Computed values

Task: estimate the r2SCAN result for SrCa3 (Pmm2).
Answer: plasma frequency 1.53 eV, RMS Fermi velocity 3.14 ×10⁵ m/s, ρ0λ product 71.3 ×10⁻¹⁶ Ω m², plasma frequency along the direction where it is lowest 1.39 eV, max. plasma freq. 1.74 eV and ρλ along the most favorable axis 55.2 ×10⁻¹⁶ Ω m²

Q: What does r2SCAN give for Zr2Ti2Co (C2/m)?
A: The plasma frequency is 2.63 eV, the RMS Fermi velocity is 1.96 ×10⁵ m/s, the ρ0λ product is 15.1 ×10⁻¹⁶ Ω m², the plasma frequency along the direction where it is lowest is 1.73 eV, the max. plasma freq. is 3.60 eV and the ρλ along the most favorable axis is 8.72 ×10⁻¹⁶ Ω m².

Q: What does r2SCAN give for InGa5 intermetallic (No. 65)?
A: The plasma frequency is 10.63 eV, the RMS Fermi velocity is 15.3 ×10⁵ m/s, the ρ0λ product is 6.89 ×10⁻¹⁶ Ω m², the plasma frequency along the direction where it is lowest is 10.25 eV, the max. plasma freq. is 10.92 eV and the ρλ along the most favorable axis is 6.62 ×10⁻¹⁶ Ω m².

Q: What does r2SCAN give for Pd2Au2In intermetallic (No. 12)?
A: The plasma frequency is 6.72 eV, the RMS Fermi velocity is 9.08 ×10⁵ m/s, the ρ0λ product is 10.3 ×10⁻¹⁶ Ω m², the plasma frequency along the direction where it is lowest is 6.42 eV, the max. plasma freq. is 7.08 eV and the ρλ along the most favorable axis is 9.48 ×10⁻¹⁶ Ω m².